DFT results

Mg4MnNi [P6222] | DFT-PBE | total magnetic moment per atom 0.6 μ_B/atom
CuAu-ordered GaAs0.5Sb0.5 | DFT-r2SCAN | average volume per atom 26 Å^3/atom
Ni12CdAl3 [P4/mmm] | DFT-PBEsol | total magnetic moment per atom 0.2 μ_B/atom
AlGaCO [#160], at 10 GPa | DFT-PBE | lowest zone-center optical phonon frequency (negative if imaginary) 145.0 cm^-1